Computed values

Formula & Symmetry & System & Functional & Remark & Surface formation energy [J/m^2] \\
\hline
(110)-oriented L21 TiFe2Al surface & - & 8.1 Å film & DFT (r2SCAN) & doubtful & 2.2 \\
(11-20)-oriented Mg3TiRh4 surface & R-3m, rhombohedral & 6.5 Å film & r²SCAN+D3(BJ) & doubtful: it includes the strain energy of another functional's geometry & 2.2 \\
(11-20)-oriented La2PdCuGe2 surface & P-6m2, hexagonal & 8.6 Å film & r²SCAN+SOC & - & 1.3 \\
(0001)-oriented Co2Ni3Cu surface & P-3m1, trigonal & 6.1 Å film & EAM (force field) & - & 1.7 \\